C in #166 by DFT (LDA) (remark: without LO-TO splitting) -> maximum zone-center phonon frequency (no LO-TO splitting) 1608 cm⁻¹; vs experimental value: C (diamond, Fd-3m): highest zone-centre phonon 1332 cm⁻¹ (single crystal, Raman)